Crystal & Space group & Case & Method & Density of states within about 0.2 eV of the Fermi level [states/eV per atom] \\
\hline
lanthanum cobalt germanide La$_{3}$Co$_{2}$Ge$_{4}$ & C2/m & (010) facet, 6.2 Å thick film & r2SCAN & 0.762 \\